First-principles data

[DFT-HSE06] melt-quenched amorphous Ga8Ge9S46.5Te36.5 (remark: a learned potential made the glass): calculated gap without tail states = 1.643 eV
[DFT-r2SCAN] amorphous TiO₂-La₂O₃-Nb₂O₅ (molar ratio 64.9:21.6:13.5) (remark: a learned potential made the glass): static dielectric constant = 24.719
[r²SCAN+rVV10] amorphous Sb28Se52S20 (remark: a learned potential made the glass; its conductivities tend to be high): Cahill-Pohl minimum thermal conductivity at 300 K = 0.28 W/(m K), Cahill-Pohl minimum thermal conductivity at high temperature = 0.29 W/(m K), longitudinal speed of sound = 2.35 km/s, transverse speed of sound = 1.25 km/s
[r²SCAN+rVV10] melt-quenched amorphous C–H (55 at.% C and 45 at.% H, density 2.090 g/cm³) (remark: a learned potential made the glass): Young's modulus = 212.968 GPa, mean coordination = 3.529, mean bond length = 1.489 Å, formation energy = 0.162 eV/atom, pressure = 16.333 GPa
[r²SCAN+rVV10] melt-quenched amorphous BSiAlOxNy (B:Si:Al = 64:19:17, O:N = 50:50) (remark: a learned potential made the glass): longitudinal speed of sound = 7.47 km/s, transverse speed of sound = 4.15 km/s
[DFT-HSE06] melt-quenched amorphous O0.6La0.2Al0.2, point defect Nb_Al, avg. over sites (remark: this method missed its lab check; a learned potential made the glass): vertical level above valence band (charge -1 to 0) = 3.49 eV, vertical level below conduction band (charge -1 to 0) = 1.79 eV
[r²SCAN+rVV10] melt-quenched amorphous La0.53Ta0.27Al0.15Hf0.05O1.795 (remark: a learned potential made the glass): density = 6.56 g/cm³
[DFT-r2SCAN] amorphous Ca70Zr30 (remark: a learned potential made the glass; the alloy has partly unmixed; this method failed its lab check): total thermal conductivity (600 K) = 12.5 W/(m K)
[r²SCAN+rVV10] amorphous Sb33Ge27Te40 (remark: a learned potential made the glass; its conductivities tend to be high): Cahill-Pohl minimum thermal conductivity at 300 K = 0.29 W/(m K), Cahill-Pohl minimum thermal conductivity at high temperature = 0.29 W/(m K), longitudinal speed of sound = 2.53 km/s, transverse speed of sound = 1.39 km/s
[r²SCAN+rVV10] melt-quenched amorphous In0.42Sn0.27Ge0.18Zr0.13O1.79 (remark: a learned potential made the glass): harmonic heat capacity (100 K) = 0.170 J/(g K), harmonic heat capacity (150 K) = 0.251 J/(g K), harmonic heat capacity (200 K) = 0.313 J/(g K), harmonic heat capacity (250 K) = 0.360 J/(g K), harmonic heat capacity (300 K) = 0.394 J/(g K), harmonic heat capacity (400 K) = 0.439 J/(g K)
[r²SCAN+rVV10] amorphous Al57Si37Zr6 oxide (remark: a learned potential made the glass): density = 2.973 g/cm³, Young's modulus = 113.189 GPa, mean coordination of the cations = 4.415, mean bond length = 1.772 Å, formation energy = -3.117 eV/atom
[r²SCAN+rVV10] melt-quenched amorphous SiBOxNy (Si:B = 78:22, O:N = 30:70) (remark: a learned potential made the glass): harmonic heat capacity (100 K) = 0.181 J/(g K), harmonic heat capacity (150 K) = 0.334 J/(g K), harmonic heat capacity (200 K) = 0.478 J/(g K), harmonic heat capacity (250 K) = 0.606 J/(g K), harmonic heat capacity (300 K) = 0.716 J/(g K), harmonic heat capacity (400 K) = 0.887 J/(g K)
[DFT-r2SCAN] melt-quenched amorphous SiMgOxNy (Si:Mg = 59:41, O:N = 79:21) (remark: a learned potential made the glass): static dielectric constant = 7.687
[r²SCAN+rVV10] melt-quenched amorphous Si0.36La0.14Te0.5O1.93 (remark: a learned potential made the glass; this method failed its lab check; its conductivities tend to be low): Allen-Feldman thermal conductivity (100 K) = 0.311 W/(m K), Allen-Feldman thermal conductivity (150 K) = 0.398 W/(m K), Allen-Feldman thermal conductivity (200 K) = 0.455 W/(m K), Allen-Feldman thermal conductivity (250 K) = 0.494 W/(m K), Allen-Feldman thermal conductivity (400 K) = 0.560 W/(m K), Allen-Feldman thermal conductivity (500 K) = 0.583 W/(m K)
[r²SCAN+rVV10] melt-quenched amorphous Nb0.6Hf0.33Te0.07O2.3 (remark: a learned potential made the glass; this method failed its lab check; its conductivities tend to be low): Allen-Feldman thermal conductivity at 300 K = 0.753 W/(m K), thermal diffusivity at 300 K = 0.333 mm²/s
[r²SCAN+rVV10] melt-quenched amorphous Ta0.77Si0.23O2.385 (remark: a learned potential made the glass): density = 6.368 g/cm³, Young's modulus = 84.157 GPa, mean coordination of the cations = 5.142, mean bond length = 1.884 Å, formation energy = -3.000 eV/atom